Formula	Space group	Theory	Remark	Result
orthorhombic ordered In0.4Ga0.4Al0.2P	C222	PBEsol+D3(BJ)	doubtful: it includes the strain energy of another functional's geometry	energy difference ΔE with respect to the Imm2 ordered configuration 0.419 meV/atom
monoclinic ordered SnS0.25Se0.25Te0.5	P2/m	optB88-vdW	-	calculated electronic band gap 0.00 eV